r²SCAN + T-matrix and Boltzmann transport predicts that an Er substitutional on Si (Er_Si) in 3C-silicon carbide in F-43m (charge state q = 0, spin S = 1/2) (remark: this method missed its lab check; leaves out scattering by the defect's spin or reorientation; may not be converged in the phonon mesh) has a lattice thermal conductivity at room temperature for a defect concentration of 1 × 10¹⁷ cm⁻³ of 500 W/m-K, a phononic thermal conductivity at room temperature with 1 × 10¹⁸ defects per cubic centimeter of 472 W/m-K, a lattice thermal conductivity at room temperature for a defect concentration of 1 × 10¹⁹ cm⁻³ of 359 W/m-K and a lattice thermal conductivity (LTC) with 1 × 10^20 defects/cm^3 at room temperature of 158 W/m-K.